Simulation summary

Within HSE, NaSr4O4F in I4/m is found to have a theoretical band gap of 4.98 eV.